Calculated properties

SevenNet-0 (machine-learned potential) predicts that K2Li2TiTe4 in C222 has a cell volume per atom of 34.0 Å^3/atom.
r2SCAN gives CdAsS2Br in C2/m, #12 a lattice parameter a of 13.06 Å, a cell length b of 3.767 Å, a c-axis length of 9.849 Å, a crystallographic density Dx of 4.542 g cm⁻³, a mean nearest-neighbour distance of 2.474 Å and a cell angle beta (conventional cell) of 91.64 °.
vdW-DF-cx gives ZrMoSe3Te in P3m1, #156 a formation enthalpy of -0.78 eV/atom.
r2SCAN+SOC gives ZrAg5Sb in P4/mmm a cell volume per atom of 20.7 Å^3/atom.
r2SCAN gives MgCd3O4 in P-4m2 a lowest ω_opt(Γ) (< 0 if imaginary) of 55.04 cm^-1, a lattice thermal conductivity at 300 K, averaged over x, y and z of 12.69 W/m-K, a lattice thermal conductivity κ⊥ (normal to c) at 300 K of 15.18 W/m-K, a c-axis κ_lat at 300 K of 7.729 W/m-K and a κl,avg (300 K, no isotope scattering) of 13.16 W/m-K.
PBEsol gives Cu2Al2Te3Se in C2, #5 (remark: doubtful) an average high-frequency dielectric constant of 9.853 and a directionally averaged long-wavelength refractive index of 3.139.
HSE06 predicts that Fr2MnI2Cl4 in I4/mmm, #139 ((001) biaxial strain, ε = -1%) has a cell volume per atom of 37.5 Å^3/atom.
r2SCAN predicts that CsCuO in Cmcm, #63 (remark: without LO-TO splitting) has an ω_max(Γ) of 631 cm^-1.
r2SCANh gives YAgSeS in P3m1, #156 a calculated minimum direct band gap of 2.792 eV.
MN12-L predicts that LT-TiPtGe has a calculated energy band gap of 1.25 eV.
r2SCAN gives Ba2TaMnO6 in Fm-3m, #225 (remark: not the ground state) a crystallographic density Dx of 7.577 g cm⁻³, a mean nearest-neighbour distance of 2.176 Å, a lattice parameter a of 8.101 Å and an average of the 6 shortest interatomic distances from the Ta site of 1.997 Å.
LDA predicts that Cd4Cu4As3P in I4mm (on the lattice of Mg4Cu4As3P) has a DOS within ~0.4 eV of EF of 0.263 states/eV per atom.
r2SCAN+rVV10 predicts that SnPb5O8 in P-1, #2 has a highest Gamma-point phonon wavenumber of the calculated cell of 670.8 cm^-1 and a mixing enthalpy with respect to P21/c Sn3O4 and P21/c Pb3O4 of -108.2 meV/atom.
PBEsol predicts that V2MoAl in Immm, #71 has a lattice parameter a of 4.278 Å, a cell length b of 4.280 Å, a c-axis length of 6.075 Å, a crystallographic density Dx of 6.713 g cm⁻³, a mean nearest-neighbour distance of 2.622 Å and an Al–neighbour distance averaged over the 8 closest atoms of 2.624 Å.
r2SCAN predicts that RbNaCdO2 in C2/m, #12 has a cell volume per atom of 18.4 Å^3/atom.
PBEsol gives VPt in P4/mmm, #123 (uniaxially strained by -1% along [001]) a DOS within ~0.2 eV of EF of 0.710 states/eV per atom, a mean Fermi velocity ⟨vF⟩ of 4.440 10⁵ m/s, a strain energy Es of 1.867 meV/atom and a uniaxial stress (+ tensile, − compressive) of -3.883 GPa.
PBEsol predicts that NbRu3Co2 in P-6m2, #187 has a total magnetic moment per atom of 0.37 μB/atom.
r2SCAN predicts that KBaAs in F-43m, #216 has a lowest ω_opt(Γ) (< 0 if imaginary) of 104.7 cm^-1, a lattice thermal conductivity at 300 K, averaged over x, y and z of 3.022 W/m-K and a κl,avg (300 K, no isotope scattering) of 3.030 W/m-K.
r2SCAN gives tetragonal molybdenum digermanide a DOS within ~0.2 eV of EF of 0.156 states/eV per atom and a mean Fermi velocity ⟨vF⟩ of 4.218 10⁵ m/s.
rSCAN predicts that AuAg5 in P4/mmm, #123 has a DOS within ~0.2 eV of EF of 0.264 states/eV per atom.
PBE0+SOC gives Au2MgSiTe4 in I-4, #82 a calculated minimum direct band gap of 1.345 eV.
PBEsol predicts that Pd5Ge in C2/m, #12 has a formation enthalpy of -0.30 eV/atom.
Stillinger-Weber (force field) predicts that Cd2ZnSeTe2 in I-4m2, #119 ([001], [100] shear strain component = +3.6%) has a strain energy Es of 3.090 meV/atom and a shear stress τ of 0.930 GPa.
r2SCAN gives TiPdNiGa in F-43m, #216 a formation enthalpy of -0.58 eV/atom.
PET-OMAD-S (machine-learned potential) gives Ag2HgI4 in P-42m a formation enthalpy of -0.37 eV/atom.
PBEsol predicts that GaBP2 in P-4m2 (+1.6% uniaxial strain along [100]) has a calculated energy band gap of 0.25 eV.
r2SCAN predicts that ordered AlP0.8Sb0.2 in Imm2, #44 has a CBM effective mass of 0.33 m₀.
PBEsol predicts that CdB2SiO6 in R-3 has a second-order elastic constant C13 of 100.1 GPa, a second-order elastic constant C33 of 188.8 GPa, a second-order elastic constant C44 of 49.58 GPa, a ν (Hill average) of 0.295, a polycrystalline longitudinal elastic wave velocity vl of 7.743 km/s and a transverse sound velocity vt of the polycrystalline aggregate of 4.173 km/s.
PBEsol gives LaInCu2O4 in P-3m1 a CBM effective mass of 0.42 m₀.
PET-MAD-S 1.6 (machine-learned potential) gives FrCsBr2Cl2 in P-1, #2 a formation enthalpy of -1.65 eV/atom.
LDA gives AgAu2Al in P63/mmc a DOS within ~0.2 eV of EF of 0.325 states/eV per atom.
PET-MAD-S 1.6+D3(BJ) (machine-learned potential) predicts that CdI2-type hafnium diselenide has a lattice thermal conductivity at 300 K, averaged over x, y and z of 5.882 W/m-K, a lattice thermal conductivity κ⊥ (normal to c) at 300 K of 8.001 W/m-K, a c-axis κ_lat at 300 K of 1.642 W/m-K and a κl,avg (300 K, no isotope scattering) of 5.934 W/m-K.